Calculated properties

## magnesium scandium chloride (Mg₂ScCl₆) [P1̄, No. 2]
r2SCAN+rVV10 results
volume magnetization μ0M: 0.057 T

## Cr-Pd-Au compound CrPd₃Au₄ [Immm, No. 71]
r²SCAN results
Cr-3d N(EF) per eV per Cr atom: 1.05
Pd-4d N(EF) per eV per Pd atom: 0.35
Au-5d N(EF) per eV per Au atom: 0.10

## sodium indium plutonium bromide (Na₂InPuBr₈) [P2/m, No. 10]
r2SCAN+U results
total magnetic moment per atom: 0.00 μ_B/atom

## sodium chromium bromide (NaCrBr₄) [C2/m, No. 12]
r2SCAN+U+rVV10 shifted to the HSE06 gap results
refractive index at 589 nm in a direction 36° from the a axis: 2.07
refractive index along the b axis at 589 nm: 2.15
589 nm refractive index for polarization 49° off the c-axis: 2.15